third intermediate in the aqueous cleavage of the Si-O bond of SiF3-OAl(OH)3⁻ (a cluster model of a silicate of Al) by F⁻, 3 further explicit waters, etchant at 1 mol/L, associative path; at this point: adduct
functional: B3LYP-D4/C-PCM
remark: continuum solvation is poor at so high a charge
Si-O distance (bond to the leaving group): 1.871 Å

baddeleyite (ZrO2), C_O–N_O complex, charge +2, spin 1/2, on the O site with 3 Zr at a mean 2.09 Å and the O site with 3 Zr at a mean 2.09 Å, about C1 symmetry, nucleus: C with 1 N at 1.23 Å and 2 Zr at 2.29 to 2.41 Å, part of the defect and with the most spin
functional: r2SCAN on HSE06 geometries
remark: in a test radical the isotropic part was over 25% off the all-electron value
isotropic ¹³C hyperfine coupling a: 39.8 MHz
axial ¹³C hyperfine coupling b (A∥ = a + 2b): 37.9 MHz

amorphous GeO2, one H2 molecule
functional: transition-state theory on rev-vdW-DF2 on r2SCAN+rVV10 geometries
remark: not checked against measurements; a learned potential made the glass; uncertain by an order of magnitude or more; a real film may be far more permeable; in some cells one of the path's saddles is unconfirmed, so the barrier may be too low, or the top is approximate, as no saddle converged
log10 of the permeability in mol/(m s Pa) (dilute gas, 25 °C, median over 5 cells): -19.2
log10 of the permeability in mol/(m s Pa) (dilute gas, 200 °C, median over 5 cells): -16.9
log10 of the permeability in mol/(m s Pa) (dilute gas, 400 °C, median over 5 cells): -15.8

adsorbate-free W(110), surface W atom (bonded to 10 W, and to F of the adsorbate; level with the adsorbate-free surface's top heavy atom; one of 3 alike) beside intact adsorbed hexafluorobutadiene, at a coverage of 0.88/nm²
functional: r2SCAN ΔSCF on r2SCAN+rVV10 geometries
remark: its lab check passed, but had no case like this; at best metastable, as a reacted form is lower
core-level W 4f7/2 binding energy (from the Fermi level, calibrated to one measured line): 31.38 eV
core-level W 4f7/2 binding-energy shift (relative to the substrate's own line): -0.01 eV
initial-state part of the W 4f7/2 shift (relative to the substrate's own line): 0.17 eV
final-state (screening) part of the W 4f7/2 shift (relative to the substrate's own line): -0.18 eV

near-interfacial Ge_i defect in a heterostructure of HfO2/SiO2 on Si0.75Ge0.25(001) epitaxially strained to Si, 7.0 Å into the Si0.75Ge0.25 from interface 4, the lower (001) face of Si0.75Ge0.25 against SiO2, bonded to 2 Ge + 4 Si at charge +2, bonded to 3 Si at charge -2
functional: r2SCAN meta-GGA
remark: one site in one model; the same calculation in HSE06 missed its lab check
effective correlation energy U (charge +1): -0.35 eV
effective correlation energy U (charge 0): 0.65 eV

surface reaction AlH(CH3)2* → Al(CH3)2* + H* on aluminum-terminated RuAl(100) precovered with 1.9 PF3/nm², slab area 1.07 × 10⁻¹⁴ cm² per cell
functional: RPBE//rev-vdW-DF2
reverse activation barrier from the separately adsorbed products: 0.41 eV
energy of the transition state relative to the gas-phase reactant: -0.43 eV
energy of the transition state less that on the clean surface, both relative to the gas: -0.15 eV

Ga-Gd co-doped h-BN-like AlN (4.17% Ga, 4.17% Gd of cation sites), constrained to be planar, σ = 0, single SQS configuration, Al44Ga2Gd2N48
functional: DFT-LDA
remark: not checked against measurements
energy relative to the wurtzite phase: 206.6 meV per formula unit

the aqueous oxidation of the Ga-P bond of Ga(OH)2(H2O)-PH2 (a cluster model of GaP) by Cl2, 3 further explicit waters, etchant at 1 mol/L, multistep oxidation
functional: ωB97M-V/SMD//B3LYP-D4
remark: this method missed its lab check; rough, as its top isn't a saddle; the metal has fewer neighbors than in many solids, so may react far more easily than its film; the metal may hold too few waters; ωB97M-V's barriers on metals are below measured ones
Gibbs energy barrier at 25 °C (largest rise from the reactants or any minimum reached first): 0.5 kJ/mol
log10 of the Eyring rate per bond in s⁻¹ (25 °C, 1 mol/L of etchant): 12.7